Crystal & Symmetry & System & Method & Remark & Result \\
\hline
SmCo4Sn6 intermetallic & I-42m & (001) facet & r²SCAN & on (001), O next to Sm, H to Co and Sm & H2O dissociation barrier relative to the adsorbed molecule at the r2SCAN level 0.56 eV; r2SCAN transition-state energy for H2O dissociation -0.224 eV \\
tantalum iron boride (TaFeB3) & Cmcm & (131) facet & r²SCAN & on (131), O next to Ta, H to B and Ta & H2O dissociation barrier relative to the adsorbed molecule at the r2SCAN level 0.74 eV; r2SCAN transition-state energy for H2O dissociation -0.126 eV \\
Cu3AsS4 & P-43m & (111) surface & r²SCAN & on the Cu3As side of (111), O next to As, H to S & H2O dissociation barrier relative to the adsorbed molecule at the r2SCAN level 1.15 eV; r²SCAN barrier height Eb for dissociative chemisorption of gaseous H2O 0.88 eV; E_ads(dissociated H2O, adjacent fragments, r2SCAN) 0.59 eV; r2SCAN transition-state energy for H2O dissociation 0.885 eV \\
Ta2Cr2C3 & C2/m & (31-1) surface & r²SCAN & on (31−1), O next to Ta, H to Cr and Ta & H2O dissociation barrier relative to the adsorbed molecule at the r2SCAN level 0.63 eV; E_ads(dissociated H2O, adjacent fragments, r2SCAN) -1.65 eV; r2SCAN transition-state energy for H2O dissociation -0.23 eV \\
tantalum cobalt boride (TaCo2B4) & Immm & (112) facet & r²SCAN & on (112), O next to Ta, H to B and Ta & H2O dissociation barrier relative to the adsorbed molecule at the r2SCAN level 0.74 eV; E_ads(dissociated H2O, adjacent fragments, r2SCAN) -1.15 eV; r2SCAN transition-state energy for H2O dissociation -0.245 eV \\
Pt5Sn2 & P4/mmm & (112) surface & r²SCAN & on (112), nearest to Pt & H2O dissociation barrier relative to the adsorbed molecule at the r2SCAN level 0.76 eV; r²SCAN barrier height Eb for dissociative chemisorption of gaseous H2O 0.42 eV; E_ads(dissociated H2O, adjacent fragments, r2SCAN) 0.08 eV; r2SCAN transition-state energy for H2O dissociation 0.42 eV \\
Ge2Hf5Si2(100) & Cmce & - & r²SCAN & on (100), nearest to Ge and Hf & H2O dissociation barrier relative to the adsorbed molecule at the r2SCAN level 0.36 eV; E_ads(dissociated H2O, adjacent fragments, r2SCAN) -2.09 eV; r2SCAN transition-state energy for H2O dissociation -0.792 eV \\
barium rhodium arsenide (BaRhAs2) & Cmcm & (010) facet & r²SCAN & on the second side of (010), O next to Ba, H to As and Ba & H2O dissociation barrier relative to the adsorbed molecule at the r2SCAN level 0.17 eV; r2SCAN transition-state energy for H2O dissociation -0.585 eV \\